When the reaction butanal → C4H7O* + H* (by C-H scission) on bare Co(0001) (0.84 nm² cell) is calculated with r²SCAN+rVV10, the C–H separation at the saddle point for the bond that breaks is 1.49 Å, the lower bound on the imaginary frequency of the transition state is 772 cm-1 and the zero-point correction to the activation energy measured from the separated reactants is -0.12 eV.
We ran r²SCAN+rVV10 on the reaction Ru(dmpd)2 → C14H21Ru* + H* (by C-H scission, on the surface's metal atoms; Ru(dmpd)2 = bis(2,4-dimethylpentadienyl)ruthenium) on bare cubic TaN(100), distorted (lateral cell area: 1.54 nm²) (remark: its electronic state is in doubt; other bonds change too; the ideal slab's distortion is peculiar to this cell) and found that its C–H separation at the saddle point for the bond that breaks is 1.51 Å, its lower bound on the imaginary frequency of the transition state is 912 cm-1 and its zero-point correction to the activation energy measured from the separated reactants is -0.25 eV.
When the reaction HfCp(NMe2)3 → C11H22HfN3* + H* (by C-H scission; HfCp(NMe2)3 = (cyclopentadienyl)tris(dimethylamido)hafnium) on bare (110) face of tungsten (lateral cell area: 1.13 nm²) is calculated with r²SCAN+rVV10 (remark: crowded by its periodic images), the C–H separation at the saddle point for the bond that breaks is 1.46 Å, the lower bound on the imaginary frequency of the transition state is 1125 cm-1 and the zero-point correction to the activation energy measured from the separated reactants is -0.10 eV.
We ran r²SCAN+rVV10 on the reaction C5H5* → C5H4* + H* (ligand's decomposition on a metal; following CpH → C5H5* + H) on bare Ru(0001) (1.01 nm² cell) and found that its R(C-H) in the transition-state geometry, bond broken is 1.66 Å and its lower bound on the TS imaginary frequency is 889 cm-1.
We ran r²SCAN+rVV10 on the reaction CH3* + H* → CH4(g) (recombinative desorption) at the two atoms of one dimer (Ga-CH3 and P-H) on otherwise pristine GaP(001)-2×4 in the mixed-dimer model (2.36 nm² slab cell) (remark: the surface rearranged as it relaxed) and found that its TS distance between the C and H atoms that become bonded is 1.54 Å, its R(Ga-C) in the transition-state geometry, bond broken is 2.17 Å, its R(P-H) in the transition-state geometry, bond broken is 1.70 Å and its lower bound on the TS imaginary frequency is 1195 cm-1.
We ran r²SCAN+rVV10 on the reaction Hf(NMe2)4 → C8H23HfN4* + H* (by C-H scission; Hf(NMe2)4 = tetrakis(dimethylamido)hafnium) on bare (110) face of molybdenum (lateral cell area: 1.12 nm²) and found that its C–H separation at the saddle point for the bond that breaks is 1.51 Å, its lower bound on the imaginary frequency of the transition state is 1113 cm-1 and its zero-point correction to the activation energy measured from the separated reactants is -0.14 eV.
We ran r²SCAN+rVV10 on the reaction Hf(OiPr)4 → C12H27HfO4* + H* (by C-H scission, on the surface's metal atoms; Hf(OiPr)4 = tetraisopropoxohafnium) on bare (100) face of TiN (lateral cell area: 1.78 nm²) and found that its C–H separation at the saddle point for the bond that breaks is 1.72 Å, its lower bound on the imaginary frequency of the transition state is 951 cm-1 and its zero-point correction to the activation energy measured from the separated reactants is -0.14 eV.
We ran r²SCAN+rVV10 on the reaction Al(CH3)3(g) + H* → Al(CH3)2* + CH4(g) (exchange with a surface group; the molecule's C atom bonds to the surface group's H atom, and the rest of the molecule stays on the surface) at a surface N adatom on H-covered GaN(0001)-2×2 with N adatoms (1.05 nm² cell) and found that its TS distance between the C and H atoms that become bonded is 1.47 Å, its R(Al-C) in the transition-state geometry, bond broken is 2.14 Å, its R(N-H) in the transition-state geometry, bond broken is 1.32 Å and its lower bound on the TS imaginary frequency is 1297 cm-1.
When the reaction IMe → C5H7N2* + H* (by C-H scission; IMe = 1,3-dimethylimidazol-2-ylidene) on bare (111) face of copper (lateral cell area: 0.88 nm²) is calculated with r²SCAN+rVV10, the C–H separation at the saddle point for the bond that breaks is 1.64 Å, the lower bound on the imaginary frequency of the transition state is 1040 cm-1 and the zero-point correction to the activation energy measured from the separated reactants is -0.16 eV.